Simulation summary

compound  case  theory  mean bond length of Zr (inside a domain) [Å]  mean bond length of Zr (at the wall) [Å]
180° domain wall on the (100) plane of Pca2_1 ZrO$_{2}$  tetragonal distortion pattern preserved, polar layers offset by half a unit cell, strain perpendicular to the polar axis of 0% along a and -1.5% along b  r2SCAN+rVV10  2.154  2.163